PBE run on Ge2CSi5 (space group Pm) (remark: doubtful: it includes the strain energy of another functional's geometry) finished: excess enthalpy over a mechanical mixture of Amm2 Ge3Si5 and Amm2 C3Si5 = 182.5 meV per atom